Calculated properties

We ran HSE06 hybrid DFT on LaPt2Ga in R-3m and found that its DOS within ~0.2 eV of EF is 0.445 states/eV per atom and its mean carrier speed at the Fermi energy is 6.762 10⁵ m/s.
We ran r²SCAN+SOC on AuV2 in No. 12 (-0.8% strain applied along the [001] axis) and found that its DOS within ~0.2 eV of EF is 0.945 states/eV per atom, its E_strained − E_unstrained is 0.328 meV/atom and its tension-positive uniaxial stress is -0.856 GPa.
We ran r²SCAN+D3(BJ) on PbSrLi2Sb2 in No. 164 and found that its cell volume per atom is 26.2 Å³ per atom.
When hexagonal PdTe (uniaxial strain ∥ [1-100]: +2.4%, transverse dimensions constant) is calculated with HSE06 hybrid DFT, the lowest zone-centre optic mode frequency (negative when imaginary) is 62.43 cm-1.
We ran HSE06 hybrid DFT on Co2N in Pnnm (+1.8% shear strain between [001] and [100]) and found that its DOS within ~0.2 eV of EF is 0.413 states/eV per atom, its E_strained − E_unstrained is 1.141 meV/atom and its shearing stress is 2.340 GPa.
We ran HSE06 hybrid DFT on Hf4AlN4 in No. 87 (under an applied pressure of 16 GPa) and found that its calculated energy gap is 0.00 eV.
We ran r2SCAN meta-GGA on Mn3V2Si in No. 166 (remark: doubtful) and found that its total magnetic moment per atom is 0.60 Bohr magnetons per atom.
We ran HSE06 hybrid DFT on InTl3P2Sb2 in No. 5 and found that its lowest zone-centre optic mode frequency (negative when imaginary) is 32.99 cm-1.
When BSe in No. 166 is calculated with HSE06+D3(BJ), the cell volume per atom is 15.4 Å³ per atom.
When Ga3BP4 in No. 8 is calculated with DFT-LDA, the hole effective mass (harmonic mean over directions) is 0.288 m0, the modulus of rigidity (Hill average) is 62.67 GPa, the Young's modulus E in the Hill approximation is 156.3 GPa, the max. Γ phonon freq. (computed cell) is 624.2 cm-1, the formation energy referenced to the P63mc phases of BP and GaP is 169.3 meV/atom and the Poisson's ratio (Voigt–Reuss–Hill average) is 0.247.
When CuAg7 in No. 225 (cell parameters taken from Pt7Cu) is calculated with r2SCAN meta-GGA, the DOS within ~0.2 eV of EF is 0.259 states/eV per atom.
When Zn3Ni3Ge in No. 166 is calculated with DFT (PBEsol), the calculated energy gap is 0.00 eV.
We ran r2SCAN meta-GGA on Sr2OsO6 in P-3 and found that its cell volume per atom is 12.6 Å³ per atom.
We ran DFT (PBEsol) on ordered BaGa2Se0.5S1.5Te2 in No. 6 and found that its electron effective mass is 0.37 m0.
When CoZr2 in No. 139 is calculated with r2SCAN meta-GGA, the D_calc is 7.136 g/cm³, the nearest-neighbor distance averaged over all atoms is 2.796 angstrom, the lattice constant a is 3.223 angstrom, the lattice constant c is 10.81 angstrom and the mean bond length between the Zr site and its 14 nearest neighbours is 3.120 angstrom.
When CsAuS in Cmcm is calculated with PET-OMAD-S (machine-learned potential), the modulus of rigidity (Hill average) is 5.74 GPa, the Young's modulus E in the Hill approximation is 15.18 GPa, the Poisson's ratio (Voigt–Reuss–Hill average) is 0.323, the polycrystalline P-wave velocity is 1.883 km/s, the isotropic aggregate VS is 0.964 km/s and the Debye temperature from elastic wave velocities is 100.8 K.
When Au2GaSb in No. 166 is calculated with DFT (PBEsol) (remark: without LO-TO splitting), the highest optical phonon frequency at Γ is 164 cm-1.
When Ir3Ru3Ti3CdMg2 in No. 44 is calculated with DFT (PBEsol), the polycrystalline P-wave velocity is 5.331 km/s, the isotropic aggregate VS is 2.755 km/s and the Debye temperature from elastic wave velocities is 375.8 K.
When Ga2InN2As in No. 156 ((10-10) plane strained biaxially by +1.2%) is calculated with r2SCAN meta-GGA, the calculated energy gap is 0.00 eV.
When GaNaGe in No. 194 is calculated with TASK (remark: doubtful), the electron effective mass is 0.22 m0.
When ordered In0.5Al0.5P0.75As0.25 in No. 156 is calculated with r2SCAN meta-GGA (remark: without LO-TO splitting), the highest optical phonon frequency at Γ is 439 cm-1.
When Ca6S5Se in C2/m (at 8 GPa) is calculated with r2SCAN meta-GGA, the lattice constant a is 6.779 angstrom, the cell length b is 11.74 angstrom, the lattice constant c is 6.778 angstrom, the D_calc is 3.133 g/cm³, the nearest-neighbor distance averaged over all atoms is 2.742 angstrom and the shortest Se–neighbor distance in the first coordination shell is 2.811 angstrom.
When Al2IrMo5 in No. 115 is calculated with r2SCAN meta-GGA, the ρ(300 K) is 27.5 micro-ohm cm.
When Cu2ZnGeSe2Te2 in Fmm2 is calculated with PET-MAD-S 1.6 (machine-learned potential), the bulk modulus B0 is 57 GPa.